We ran DFT (LDA) on K2CaCdBiSb (space group I212121) (remark: doubtful: it includes the strain energy of another functional's geometry) and found that its energy of mixing from K2CaCdSb2 and K2CaCdBi2 in the P-4m2 structure is 1.010 meV/atom.